{"formula": "C2H5 adsorbed on Si-terminated MnP-type RhSi(011) (axes b < a < c)", "xc": "RPBE//rev-vdW-DF2", "remark": "the same calculation in rev-vdW-DF2 missed its lab check", "formation energy (against CH4(g) and H2(g)) [eV]": 1.04}
{"formula": "Si(100)-(2×1), with one Cl on each dimer atom", "case": "etch step Cl2(g) → Cl (held as an anion, near the surface but with no covalent bond to it) + Cl (on the site's own Si and its neighbour Si), with the surface's Si-Si (the named bond) parted (the first reaction of Cl2 near the Si-Si dimer bond of (*Ge)(*Si)(*SiCl)SiCl; Ge in place of one of the site's Si neighbours), 1.18 nm² cell", "xc": "RPBE//r2SCAN+rVV10", "remark": "r2SCAN+rVV10 missed its lab check on barriers; another bond may react more easily", "activation barrier (from the adsorbed state) [eV]": 1.16, "transition-state energy (relative to the separated reactants) [eV]": 1.27, "reverse barrier [eV]": 0.46, "overall barrier (largest rise from any state to a later one) [eV]": 1.27}
{"formula": "nitrided SiO2 on the polar faces of 4H-SiC", "case": "C atom (bonded to 4 Si at 1.82 to 2.01 Å; 1.8 Å from the defect's centre; 1.2 Å into the 4H-SiC from the interface at the Si face (0001) of 4H-SiC) at a Si dangling bond (backed by three C) (charge +1; 1.1 Å into the 4H-SiC from the interface at the Si face (0001) of 4H-SiC) in a stack", "xc": "PBEsol ΔSCF on HSE06 geometries", "remark": "atoms' shifts narrowly missed their lab check; one small model of the interface", "core-level C 1s binding-energy shift (relative to the mean line inside the 4H-SiC without the defect) [eV]": 1.14, "initial-state part of the C 1s shift (relative to the mean line inside the 4H-SiC without the defect) [eV]": 1.18, "final-state (screening) part of the C 1s shift (relative to the mean line inside the 4H-SiC without the defect) [eV]": -0.04}
{"formula": "a-InGaZnO (In:Ga:Zn = 2:2:1)", "case": "In atom (neighbours O at 2.02, 2.07, 2.09, 2.23 and 2.37 Å; nearest metal Ga at 3.28 Å; 2.66 Å from the defect) at interstitial H (charge +1; as a hydroxyl; nearest metals Ga at 2.4 Å, In at 2.6 Å, In at 2.7 Å, In at 3.0 Å and Ga at 3.3 Å)", "xc": "r²SCAN", "remark": "not checked against measurements; a learned potential made the glass; includes a lasting rearrangement of the glass; without the cell's charged background, about 0.2 eV higher per unit of positive charge; with the core hole its sign may differ", "initial-state In 1s binding-energy shift (relative to its element's mean in the defect-free film) [eV]": 0.40, "initial-state In 1s binding-energy shift (relative to the same atom without the defect) [eV]": 0.64}